Simulation summary

formula  space group  case  functional  result
palladium diselenide  Pnnm  -  WC  density of states within about 0.2 eV of the Fermi level 0.542 states/eV per atom
Be2Zn2SeTe3  Cm  -  PET-MAD-S 1.6 (machine-learned potential)  formation energy -0.61 eV/atom
LuOH  R-3m  -  hybrid DFT (HSE06)  lattice constant a 3.683 Å; lattice constant c 18.10 Å; density 8.996 g/cm³; mean distance to the nearest neighbour 2.202 Å; mean distance from H to its 10 nearest neighbours 2.448 Å
gamma′-tetracobalt nitride  -  +1.5% (111) biaxial strain  SevenNet-0 (machine-learned potential)  lowest optical phonon at the zone centre (negative if imaginary) 94.30 cm⁻¹